Computed values

Task: estimate the PBEsol result for NaNbS2 (P63/mmc) (-1% uniaxial strain along [0001]) (remark: without LO-TO splitting).
Answer: top zone-centre optical mode 421 1/cm

Task: estimate the PET-OMAD-S (machine-learned potential) result for Cu3Au-type Pt3In (remark: without LO-TO splitting).
Answer: top zone-centre optical mode 184 1/cm

Q: What does GFN1-xTB (tight binding) give for zinc-blende aluminum monophosphide (F-43m) (+0.8% biaxial strain parallel to (110)) (remark: without LO-TO splitting)?
A: The top zone-centre optical mode is 365 1/cm.
As measured, unstrained AlP (zincblende, F-43m) has a zone-centre TO phonon of 54.5 meV.

Task: estimate the PBEsol result for tetragonal InGaTe2 (P4/mmm) (remark: without LO-TO splitting).
Answer: top zone-centre optical mode 136 1/cm